Task: estimate the PBEsol result for WRu2Zn (No. 123).
Answer: density 13.46 g/cm³, mean distance to the nearest neighbour 2.623 Å, lattice constant a 3.053 Å, lattice constant c 5.973 Å and mean distance from the Ru site to its 12 nearest neighbours 2.757 Å

Task: estimate the rev-vdW-DF2 result for FeC6Si2N6 (No. 164).
Answer: density 1.931 g/cm³, mean distance to the nearest neighbour 1.309 Å, lattice constant a 7.149 Å, lattice constant c 5.208 Å and mean distance from the Si site to its 3 nearest neighbours 1.832 Å

Task: estimate the r2SCAN result for ScPt6Ag (No. 123).
Answer: density 17.48 g/cm³, mean distance to the nearest neighbour 2.801 Å, lattice constant a 3.965 Å, lattice constant c 7.995 Å and mean distance from the Ag site to its 12 nearest neighbours 2.822 Å

Task: estimate the r2SCAN result for Pb3ZnS2Se2 (No. 156).
Answer: density 5.931 g/cm³, mean distance to the nearest neighbour 2.654 Å, lattice constant a 3.988 Å, lattice constant c 18.48 Å and mean distance from the Pb site to its 4 nearest neighbours 2.972 Å

Task: estimate the r2SCAN result for ZnCd3Te4 (Pm-3m).
Answer: density 6.985 g/cm³, mean distance to the nearest neighbour 3.005 Å, lattice constant a 6.010 Å and mean distance from the Zn site to its 6 nearest neighbours 3.005 Å

Task: estimate the r2SCAN result for Zr3PtNiAgAl3 (No. 189).
Answer: density 7.567 g/cm³, mean distance to the nearest neighbour 2.630 Å, lattice constant a 6.949 Å and lattice constant c 7.516 Å

Q: What does PBEsol give for CeNi2In (Fm-3m)?
A: The density is 9.047 g/cm³, the mean distance to the nearest neighbour is 2.810 Å, the lattice constant a is 6.490 Å and the mean distance from the Ni site to its 8 nearest neighbours is 2.810 Å.

Task: estimate the PBEsol result for MoRuCo2 (No. 139).
Answer: density 10.84 g/cm³, mean distance to the nearest neighbour 2.566 Å, lattice constant a 3.629 Å, lattice constant c 7.326 Å and mean distance from the Mo site to its 12 nearest neighbours 2.574 Å

Task: estimate the r2SCAN result for Cd4SnTe5 (No. 139).
Answer: density 6.931 g/cm³, mean distance to the nearest neighbour 3.033 Å, lattice constant a 4.336 Å, lattice constant c 30.75 Å and mean distance from the Te site to its 6 nearest neighbours 3.069 Å

Q: What does r2SCAN give for La2Ir3CuZn4 (No. 115)?
A: The density is 10.65 g/cm³, the mean distance to the nearest neighbour is 2.635 Å, the lattice constant a is 4.072 Å, the lattice constant c is 11.09 Å and the mean distance from the Zn site to its first shell of neighbours is 2.533 Å.

Task: estimate the r2SCAN+D3(BJ) result for AtBr2F (No. 36).
Answer: density 5.549 g/cm³, mean distance to the nearest neighbour 2.393 Å, lattice constant a 6.448 Å, lattice constant b 9.611 Å, lattice constant c 7.509 Å and mean distance from the F site to its first shell of neighbours 2.066 Å

Task: estimate the r2SCAN result for Cd3Mg4SSe6 (No. 8).
Answer: density 4.168 g/cm³, mean distance to the nearest neighbour 2.559 Å, lattice constant a 14.04 Å, lattice constant b 4.233 Å, lattice constant c 12.66 Å and β of the conventional cell 95.60 °